DFT results

Crystal & Symmetry & Case & Method & Remark & Result \\
\hline
Li4Ga3Si3O12Br & P-43n & (211) surface, ending in O (out of LiO) over half a plane of Li and O, from the bulk band edges & r2SCAN meta-GGA & - & E_vac − E_CBM 3.24 eV \\
BaSrNiRh & #160 & - & r2SCAN+rVV10 & - & strain ε of the layer when freed from the bulk 0.5 %; bulk interlayer spacing 8.15 Å; distance of closest approach between atoms of different layers 4.83 Å \\
Mg2(BO3)F & #62 & oxygen-on-fluorine antisite defect (O_F) & r2SCAN with HSE06 band edges & further charges may be stable & 300 K emission peak width (FWHM) for capture of a CBM electron by the 0 charge state 0.85 eV \\
FeSO4(100) surface & #62 & O termination above S and 3 O & r2SCAN+U & - & surface relaxation Δz of the outer O atoms (relative to the slab center, outward positive) -0.04 Å \\
ZnSnSb1.25As0.75 & I-42d & random alloy & r2SCAN+rVV10 & - & volume 28.7 A^3/atom \\
Y3Mg3PdGa2(11-20) surface & #189 & Mg termination above 2 Y & r2SCAN meta-GGA & - & work function Φ 2.99 eV \\
CuInO(PO4) & #62 & neutral vacancy on the copper sublattice (V_Cu), Cu-rich & r2SCAN meta-GGA & - & energy of formation 3.13 eV \\
ordered MgTe0.2Se0.8(100) surface & #119 & Mg5TeSe4 termination above Mg5TeSe4 & r2SCAN+rVV10 & - & E_surf 0.58 J m⁻² \\
Ca4SiN4 & #14 & vacancy on the calcium sublattice (V_Ca), site 4e at 0.35 0.65 0.23 & HSE06 hybrid DFT & - & trap level E_t − E_v (-/2-) 1.04 eV; trap depth E_c − E_t (-/2-) 1.42 eV \\
3R-silver aluminate & - & samarium incorporated on the silver sublattice & r2SCAN with HSE06 band edges & further charges may be stable & unpaired electron count excluding 4f shells at charge +2 0.00; unpaired electron count excluding 4f shells at charge +1 1; unpaired electron count excluding 4f shells at charge 0 0.00 \\
Ag2BeSiS4 & #82 & vacancy on the beryllium sublattice (V_Be), in the growth that favours it most & r2SCAN with HSE06 band edges & further charges may be stable & defect formation energy with E_F halfway between the VBM and CBM -0.04 eV \\
AlN & - & sulfur-nitrogen pair (S_N–N_i) & r2SCAN meta-GGA & the host may rearrange around S_N–N_i(-2) & metastable trap level E_t − E_v (-/2-) 3.26 eV \\